DFT results

RuCoSi$_{2}$ (ruthenium cobalt silicide) (space group P4/mmm) was studied in PBEsol, where its average volume per atom equals 11.4 Å³/atom. The (110) face of intermetallic TiRhCoAl (space group P4mm) (film 6.4 angstroms in thickness) was studied in PBEsol, where its specific surface energy equals 1.95 J/m2. A C-for-As substitution (C$_{As}$) in InAlPAs (space group P3m1) (substituted fraction x = 1/9) was studied in PET-OMat-S (machine-learned potential), where its substitution energy equals 2.07 eV. Within LDA, the (111) face of Co (cobalt) (space group Fm$\bar{3}$m) (film 6.0 angstroms in thickness) is found to have a N(E) within ~0.2 eV of E$_{F}$ of 1.348 states/eV per atom, a spin polarization ratio near the Fermi energy of -75.91 % and a largest atomic spin magnetic moment of 1.654 μ_B. Within LDA, a Bi-for-Te substitution (Bi$_{Te}$) in WMoSe$_{2}$Te$_{2}$ (space group P$\bar{6}$m2) (25% Bi-doped, under +1.2% (0001) epitaxial strain) is found to have a calculated occupied-unoccupied gap of 0.000 eV. Within optB88-vdW, InGaS2 (space group R3m) is found to have a calculated minimum vertical band gap of 0.857 eV. The (110) face of chalcopyrite magnesium silicon nitride (film 8.1 angstroms in thickness) was studied in PBEsol, where its ionisation energy equals 5.34 eV. A neutral Cd vacancy (V$_{Cd}$) (site 3 of 8) in Cd$_{8}$Se$_{7}$Te (space group P1) (32-atom cell, chemical potentials of the pure elements) was studied in PBE, where its defect formation enthalpy ΔH$_{f}$ equals 3.04 eV. Within PBEsol, LiAlS$_{2}$ (lithium aluminum disulfide) (space group P3m1) is found to have an average volume per atom of 19.7 Å³/atom. Within LDA, HfTiTa2O8 (space group I4/mmm) (remark: doubtful) is found to have a N(E) within ~0.4 eV of E$_{F}$ of 0.566 states/eV per atom and a spin polarization ratio near the Fermi energy of 53.53 %. A 2D sheet of BiSbSeTe$_{2}$ (space group R3m) (3-layer slab) was studied in r2SCAN+D3(BJ), where its calculated minimum vertical band gap equals 0.235 eV. Within PBEsol, CoCuGe$_{2}$ (cobalt copper germanide) (space group Pmn2$_{1}$) is found to have a lowest ω$_{opt}$(Γ) (< 0 if imaginary) of 92.74 cm-1. A neutral O vacancy (V$_{O}$) in layered LiTiO$_{2}$ (28-atom supercell) was studied in PBEsol, where its mean radial shift ⟨Δr⟩ of the defect's first neighbours (negative if inward) equals 0.046 Å and its maximum host-atom displacement equals 0.106 Å. Within PBEsol, a neutral native C interstitial (C$_{i}$) in TaNbC$_{2}$ (tantalum niobium carbide) (space group R$\bar{3}$m) (28-atom supercell) is found to have a N(E) within ~0.4 eV of E$_{F}$ of 0.326 states/eV per atom. In the lab, NbN (phase not stated) shows a work function of 3.92 eV. The (11$\bar{2}$0) face of WC-type niobium nitride (film 4.4 angstroms in thickness) was studied in PBE, where its electron work function equals 3.87 eV. Within r2SCAN, the (100) face of intermetallic IrNiGaBi (space group Pmn2$_{1}$) (film 5.9 angstroms in thickness) is found to have a N(E) within ~0.2 eV of E$_{F}$ of 0.613 states/eV per atom. A Hg-for-Al substitution (Hg$_{Al}$) (site 1 of 2) in In$_{3}$Ga$_{3}$Al$_{2}$N$_{8}$ (indium gallium aluminum nitride) (space group Cm) (substituted fraction x = 1/4) was studied in PBE (remark: doubtful), where its M$_{tot}$ per cell equals 0.992 μ_B. The (010) face of HfTiC$_{2}$ (hafnium titanium carbide) (space group Pmmn) (film 9.1 angstroms in thickness) was studied in PBE, where its specific surface energy equals 1.62 J/m2. Within PBE, the (11$\bar{2}$0) face of Cd$_{5}$S$_{3}$Se$_{2}$ (space group R3m) (film 4.3 angstroms in thickness) is found to have an ionisation energy of 5.91 eV. A B-for-Si substitution (B$_{Si}$) in GeSi$_{2}$O$_{6}$ (space group C2) (25% B substitution) was studied in PBE+D3(BJ), where its M$_{tot}$ per cell equals 1 μ_B and its largest atomic spin magnetic moment equals 0.160 μ_B. Within r2SCAN, the (11$\bar{2}$0) face of Cd$_{2}$HgSeTe$_{2}$ (space group P3m1) (film 9.0 angstroms in thickness) is found to have a conduction band minimum below the vacuum level of 4.01 eV. TiMoN2 (space group P-3m1) was studied in PBE (remark: doubtful: it includes the strain energy of another functional's geometry), where its ΔH$_{f}$ equals -0.98 eV atom⁻¹. A sheet of tetradymite-type Sb2SeTe2 (space group R-3m) (3 layers) was studied in PBEsol+D3, where its conduction band minimum below the vacuum level equals 4.30 eV. Ga$_{2}$Al$_{3}$P$_{4}$As (space group R3m) was studied in PET-OMAD-S (machine-learned potential), where its Voigt–Reuss–Hill shear modulus equals 42.06 GPa, its Hill Young's modulus E$_{H}$ equals 106.9 GPa, its Poisson's ratio from the Hill-averaged bulk and shear moduli equals 0.271, its Vickers hardness H$_{V}$ from an empirical formula equals 6.351 GPa, its polycrystalline P-wave velocity equals 6.329 km/s and its transverse elastic wave velocity in the polycrystal equals 3.546 km/s.